HSE06@PBE run on SrGe6N8 (Imm2) finished: calculated band gap = 4.22 eV
HSE06 hybrid DFT run on BaSrHf₂O₆ (Pmm2, No. 25) finished: calculated band gap = 5.21 eV
LDA (VWN) run on GeZn₂PSb (P4mm, No. 99) finished: calculated band gap = 0.00 eV
r2SCAN meta-GGA run on GaGe (I4̄m2, No. 119), with the lattice vectors of SnGe finished: calculated band gap = 0.00 eV